First-principles data

At the DD-r²SCAN level, H in an interstitial position neighboring O-site N in HfSiO₄ (I4₁/amd) (lowest formation energy configuration for each q) (remark: not checked against measurements) shows a relaxation volume at charge +2, Fermi level at the top of the valence band of 4.3 Å³, an Ω_rel for q = +2 with EF at the conduction-band minimum of 12.0 Å³, a strain derivative of the defect formation energy, dE_f/dε, for biaxial tension in the (001) plane, q = +2, EF at the VBM of -45 meV/%, a strain derivative of the defect formation energy for uniaxial stress along [100] (tensile strain positive), charge state +2, EF at the VBM, minimum over defect orientations of -48 meV/% and a max. dE_f/dε over orientations (uniaxial stress ∥ [100], tensile ε > 0, q = +2, EF = E_VBM) of 5 meV/%. At the RPBE//r²SCAN+rVV10 level, the reaction O-H* + CoCp(CO)2 → O-Co(CO)2* + CpH (first ligand exchange) on hydroxylated (0001) surface of α-Al₂O₃ with a bridging OH density of 15.3 nm⁻² (periodic surface cell, 1.37 nm²) (remark: r2SCAN+rVV10 missed its lab check on barriers; includes a rearrangement after desorption) shows an overall reaction barrier, maximum energy rise from any state to a subsequent state, including product desorption of 3.20 eV. At the RPBE//rev-vdW-DF2 level, CH3O adsorbed on Ru(0001) precovered with 1.9 (Cp) per nm² (1.59 nm² cell) (remark: the same calculation in rev-vdW-DF2 missed its lab check on clean surfaces; the clean surface's cell may differ in width) shows a change in adsorption energy relative to the clean surface (positive = weaker binding) of 0.28 eV. At the PBEsol level, Pd 4-mer on Si(111) with a complete CH₃ termination of one CH₃ on every top Si atom (lowest-energy isomer identified, without surface reaction) (remark: the same calculation in r2SCAN+rVV10 missed its lab check; may include a change of the surface itself; an atom lies within the surface; the lowest form lies wholly beneath the top layer; includes a change of depth between the clusters; rests on an intact structure that is metastable against reacting with the surface; the flat form isn't level) shows a reaction energy for cluster(N) → cluster(N−1) + isolated adatom, all adsorbed of 6.34 eV. According to transition-state theory on RPBE-D3(0) on r²SCAN+rVV10 geometries, an isolated Br atom on free-standing pristine single-layer 1H-WS₂ (remark: not checked against measurements; bonds of the sheet break open; new bonds form within the sheet; the atom probably desorbs more easily than it passes; rough, by a factor of ten or more; no tunnelling) has a log10 of the jump frequency in s⁻¹ from the landing site over the through-membrane barrier at 25 °C of -157.4 and a log10 of the jump frequency in s⁻¹ from the landing site over the through-membrane barrier at 400 °C of -63.6. At the ωB97M-V/SMD//B3LYP-D4 level, the first TS of Sn-O cleavage (SnO₂ cluster model Sn(OH)F₂-OSn(OH)₃, etching species F⁻, aqueous) (3 further explicit waters, etchant at 1 mol/L, a path on which the metal first binds the new group; at this point: Sn-F forms and H transfer) (remark: the vibrations don't confirm a saddle) shows a WBI(Sn–O_leaving) of 0.44, an intrinsic atomic orbital (IAO) charge on the Sn center of 2.07 e and a partial charge on the leaving oxygen from intrinsic atomic orbital analysis of -0.86 e. At the ωB97M-V/SMD//B3LYP-D4 level, the second intermediate in the aqueous oxidation of the Ge-Si bond of Ge(SiH3)2(OH)-SiH3 (a cluster model of SiGe) by H2O2 with HF (3 further explicit waters, etchant at 1 mol/L, its parts already together, multistep oxidation; at this point: with the bond broken and nothing in its place) shows an intrinsic atomic orbital (IAO) charge on the Ge center of -0.08 e and a partial charge on the leaving silicon from intrinsic atomic orbital analysis of 1.08 e. According to RPBE on r²SCAN geometries, dissolved Os in TiSi2 (Fddd) (rich limits set by the pure elements or spontaneous vacancies, ignoring other compounds) (remark: the same calculation in r2SCAN missed its lab check) has a Q (V_Ti mechanism, equilibrium, Ti-rich, from the most stable site) of 7.64 eV and a Si-rich equilibrium activation enthalpy of diffusion via V_Ti, with its most stable site as the zero of energy of 6.04 eV. At the r²SCAN+rVV10 level, the reaction GeH3* + H* → GeH2* + H2(g) (elimination from an adsorbed fragment; the group's H leaves with the other site's H) at two bonded surface atoms (Ge-GeH3 and Ge-H) on H/Ge(110) surface, H-covered everywhere but the reaction site (periodic surface cell, 1.36 nm²) (remark: not checked against measurements; other bonds change too) shows a reaction energy to the separated products of 1.55 eV, a ΔE(ads. products), pre-desorption reaction energy of 1.49 eV and a desorption energy of the gaseous product of 0.06 eV. At the r²SCAN with HSE06 band edges level, In-site Fe in InAl₇N₈ (Cm) (ordered alloy, μ(Fe) = -0.11 eV, μ(In) = 0 eV, with μ = 0 for each pure element) (remark: the defect may not keep this charge in a larger cell; not checked against measurements) shows a defect formation energy of the +3 charge state for EF at the valence band edge of -1.34 eV. According to PBE0-D3(BJ) on r²SCAN+rVV10 geometries, the reaction Si-O + HCl → Si-Cl + H-O of one molecule with one Si-O bond in amorphous Hf2Si2O5N2 (at one 1.61 Å bond picked for a low transition state, with the attacked Si bonded to 3 O and 1 N, and the leaving O to 2 Si at an angle of 176° to the bond) (remark: the same calculation in r2SCAN+rVV10 missed its lab check on reaction energies; a learned potential made the glass; the search is unsure in glasses with a metal; the attacked bond doesn't fully break) has an E(product) − E(empty glass) − E(free molecule) of 0.22 eV. At the r²SCAN+rVV10 level, Pbca HfO₂ with 6.25% Sr on the cation sublattice, charge-compensating vacancies on 3.12% of O sites and plane-by-plane dopant filling of adjacent cation planes perpendicular to the polar phase's c axis (unstrained Hf₃₀Sr₂O₆₂ supercell) shows a cell volume per cation of 33.46 Å³. According to G0W0@ωB97X-D3(BJ)//ωB97X-D3(BJ), gaseous GaBr3(thf) (name: tribromo(tetrahydrofuran)gallium) has a binding energy of occupied level 1, counted from the highest, with levels of like energy grouped of 10.1 eV. At the r²SCAN molecular dynamics level, one impact of a neutral 35 eV Ar atom on bare p(2×2)-reconstructed Si₀.₅Ge₀.₅(100) surface with buckled dimers (incident at 90° to the surface plane, undeflected path 0.80 and 1.81 Å from Ge atoms at the top and 1.5 Å below it, respectively, target temperature 0 K, depth increasing inward from the highest host atom) (remark: one trajectory, not a mean) shows a lattice kinetic energy of the slab at time 1 fs of 0.00 eV, a lattice kinetic energy of the slab at time 6 fs of 0.00 eV, a lattice kinetic energy of the slab at time 11 fs of 0.00 eV, a lattice kinetic energy of the slab at time 16.2 fs of 0.07 eV, a lattice kinetic energy of the slab at time 21.8 fs of 1.95 eV and a lattice kinetic energy of the slab at time 23.1 fs of 3.83 eV. According to ωB97M-V//ωB97X-D3(BJ), the gas-phase dissociative ionization e⁻ + Te(NH2)(OtBu) → Te(OtBu)⁺ + NH2 + 2 e⁻ (remark: not checked against measurements) has a thermochemical threshold Eth(0 K) of 10.35 eV. At the HSE06 level, a Ga atom (bonded to 3 O at 1.82 to 1.96 Å and 1 N at 1.91 Å; bonded to the added N; 4.1 Å into the amorphous InGaZnO4 from the interface) at an O vacancy with added N (charge +1; 2.2 Å into the amorphous InGaZnO4 from the interface) in a stack of a-SiO₂ on a-InGaZnO₄ (model 2) (remark: one small model of the interface; includes a wider rearrangement of the stack; atoms move off their sites) shows a ground-state intrinsic atomic orbital (IAO) charge on the gallium atom of 1.02 e. At the r²SCAN on r²SCAN+rVV10 geometries level, an O atom (in C6O5W; bonded to C, and to Al of the surface; O-C 1.21 Å, O-surface Al 1.94 Å) of reacted W(CO)6 (split into C6O5W (on Al and N) and O (on Al)) on bare AlN (101̄0) substrate (areal coverage of 1.08 per square nanometer) (remark: other products may be lower) shows an initial-state Bader charge of O (no core hole) of -1.32 e, a Bader atomic charge q(O) in the core-hole final state, hole charge counted of -0.81 e and a screening electrons gained by the adsorbate with the core hole (Bader count, which overstates charge transfer) of 0.26. At the r2SCAN level, a regular Al-O bond near the interface of orthorhombic HfO2(100) on amorphous Al2O3 (1.1 Å into the amorphous Al2O3 from interface 1, total charge 0, reaction: Al-O + H2 → Al-H + H-O) (remark: one path at one site in one model; may include a change elsewhere in the stack; r2SCAN's zero-point terms may not suit the hybrids; only H's modes are counted; not checked against measurements) shows a ZPE correction to the forward barrier (H) of 0.021 eV, a zero-point energy contribution to the forward reaction barrier for deuterium of 0.015 eV, a zero-point energy correction to the reverse barrier for hydrogen of -0.040 eV, a zero-point vibrational energy correction to the reverse activation barrier, deuterium isotope of -0.028 eV, a ΔE_ZPE (reaction, H) of 0.061 eV and a ΔZPE of reaction for D of 0.043 eV. At the HISS level, interstitial O near the interface of SiO2 on Si(001) (model 3) (2.4 Å into the amorphous SiO2 from interface 1, bonded to 2 Si at charge 0, bonded to 2 Si at charge -2) (remark: one site in one model; shallow levels aren't counted; the defect moves or rebonds away from this site; its depth differs with its charge) shows a most stable defect charge state with the Fermi energy at the top of the silicon valence band of 0.00 e and a stable charge state with the Fermi level at the conduction band minimum of Si of -1 e. At the r²SCAN on r²SCAN+rVV10 geometries level, the reaction S-S + CH3OH → S-OCH3 + H-S of one molecule with one S-S bond in GeS₂ (amorphous) (at the bond with the lowest TS energy found) (remark: barely checked against measurements; a learned potential made the glass; probably about 0.2 eV too low, to judge by coupled cluster on molecules; a higher saddle may lie on the way) shows an E_act with respect to the molecule's most favorable state next to the bond of 2.35 eV. At the PBEsol level, interstitial Sb in zinc-blende GaAs (F-43m) (in the lowest form on its migration path) (remark: a rival form or path lies close; the same calculation in r2SCAN missed its lab check) shows a lowest principal value of the force dipole tensor at defect charge q = +1, Fermi level at the top of the valence band (positive when it dilates the crystal) of 10.9 eV, an elastic dipole tensor, middle principal component, q = +1, EF at VBM, positive if the defect expands the lattice of 14.3 eV and a highest principal component of the elastic dipole tensor, P_max (charge state +1, Fermi level at the valence band maximum, positive for expansion of the host) of 24.7 eV. According to PBEsol, diffusion of C-site Sb via C vacancies in cubic diamond (C) (path: the lowest for long-range travel, charge -1) (remark: depends on the cell's size) has an activation barrier for hopping of 9.68 eV. At the harmonic transition-state theory on optB88-vdW//rev-vdW-DF2 level, the reaction Al(CH₃)₂ClI* → Al(CH₃)₂Cl* + I* on Al-terminated D023-ZrAl₃(110) (remark: the same calculation in rev-vdW-DF2 missed its lab check on barriers; the saddle is mainly another motion than the bond's breaking) shows a log10 kf(200 °C) in s⁻¹ of 8.6, a log10 kf(300 °C) in s⁻¹ of 9.3, a log10 kf(400 °C) in s⁻¹ of 9.9 and a log10 kb (s⁻¹ per site, unit coverages) at 300 °C of 6.0. According to rev-vdW-DF2, the band of the Hf-Cl stretch of Cl bonded to Hf (2 modes per cell) at the reacting site after the step O-H* + HfCl4 → O-HfCl3* + HCl on hydroxylated monoclinic ZrO2(001), with 7.5 bridging OH per nm² (1.1 nm² cell) (remark: not checked against measurements; the product may have lower forms; less sure, as it couples to atoms that were held) has an infrared intensity per cell for polarization perpendicular to the surface of 23 km/mol. At the r²SCAN+rVV10 level, hexafluoroacetylacetone (enol) adsorbed on GaN(0001), with NH2 on three in four of the top Ga atoms and NH3 on the rest (coverage 0.95 per nm², intact) (remark: the slab has an unscreened polarization field; at best metastable, as a reacted form is lower in r2SCAN+rVV10) shows a substrate deformation energy E_def,sub of 0.02 eV, an adsorbate strain energy (distortion/interaction analysis) of 0.04 eV, an adsorbate-surface interaction energy relative to the deformed fragments of -0.79 eV and a dispersion component of the adsorption energy from the nonlocal correlation functional of -0.46 eV. At the transition-state theory with Eckart tunneling on ωB97M-V//ωB97X-D3(BJ) level, SiBr₄ + CH₃SH → SiBr₃SCH₃ + HBr (gas-phase protonolysis) (remark: this method missed its lab check on rates; part of the path wasn't followed, so the barrier may be higher) shows a log₁₀ of the rate coefficient in cm³ molecule⁻¹ s⁻¹ at 100 °C in the high-pressure limit of -30.5, a log₁₀ of the rate coefficient in cm³ molecule⁻¹ s⁻¹ at 200 °C in the high-pressure limit of -27.1, a log₁₀ of the rate coefficient in cm³ molecule⁻¹ s⁻¹ at 300 °C in the high-pressure limit of -24.8 and a log₁₀ of the rate coefficient in cm³ molecule⁻¹ s⁻¹ at 400 °C in the high-pressure limit of -23.2. At the r²SCAN ΔSCF on r²SCAN+rVV10 geometries level, an N atom (bonded to 3 Si, and to Ti of the surface) of intact adsorbed trisilylamine on hydroxylated anatase TiO₂ (001) facet with 4.7 singly coordinated OH groups per nm² (areal coverage of 0.78 per square nanometer) (remark: not checked against measurements; the real surface's full reconstruction is left out) shows a ΔEB(N 1s) relative to N bound to 3 Si in SiH₃(NSi₂H₆)(g) of -0.76 eV, an initial-state N 1s chemical shift referenced to N bonded to 3 Si atoms in the free SiH₃(NSi₂H₆) molecule of 0.91 eV and a N 1s BE shift due to final-state effects, referenced to N with 3 bonded Si neighbors in SiH₃(NSi₂H₆) vapor of -1.67 eV. According to LDA + Landauer transport, Mn at the Σ5 (310)[001] symmetric tilt grain boundary of Ir (fcc) (substituted for Ir, areal solute concentration 4.28 atoms/nm²) (remark: the same calculation in r2SCAN missed its lab check on pure metals' clean boundaries; the solute changed the boundary's structure; what a magnetic solute adds depends strongly on the functional; may not be converged) has a change in specific resistance relative to the clean grain boundary of -0.023 fΩ m², a specific resistance of 0.754 fΩ m², an average electron reflection coefficient of 60.8 % and an area-normalized Landauer conductance of 0.8072 ×10¹⁵ S/m². At the r2SCAN level, Ni in an interstitial position in monoclinic HfO₂ (spin state with total moment 1 μB for defect charge +3 and 0 μB for defect charge +2) (remark: such energies were too low in their lab check) shows a vertical transition energy for radiative electron capture, initial charge state +3 of 3.59 eV. According to PBEsol ΔSCF on r²SCAN+rVV10 geometries, a Hf atom (bonded to 3 N and 5 C, and to O of the surface) of intact adsorbed HfCp(NMe2)3 on amorphous SiO₂ with a surface fluorine density of 4.1 nm⁻² (areal coverage of 0.69 per square nanometer) (remark: its lab check passed, but had no case like this; one small patch, and a learned potential made the glass; the surface is metastable, as it has a lower form; its calibration, in a metal, may not carry over; less sure for a transition metal in a compound) has a Hf 4f7/2 core-level binding energy (CLBE, from the surface's pre-adsorption vacuum level, aligned to one measured peak) of 21.32 eV. According to ωB97X-D3(BJ), the gas-phase ligand exchange Pt(CH3)2(cod) + GeH4 → PtH(CH3)(cod) + GeH3CH3 (cod: 1,5-cyclooctadiene) has a r(Pt–C) of the reacting bond in the first reactant of 2.06 Å, a MBO of the reacting Pt–C bond in reactant 1 of 0.93, a q(Pt) (Hirshfeld, reactant 1) of 0.36 e, a length of the germanium–hydrogen bond that reacts in the second reactant of 1.53 Å, a Mayer bond order of the reacting Ge-H bond in the second reactant of 0.96 and a germanium partial charge in reactant 2 (Hirshfeld scheme) of 0.24 e. At the RPBE on rescaled r²SCAN geometries level, a suspended 0.48 nm diameter [110]-oriented nanowire of Al₃Hf (I4/mmm) (D0_22, 6-atom repeat unit (Al₄Hf₂)) (remark: partly reconstructed from the ideal cut) shows a N(EF) of 0.463 states/(eV atom).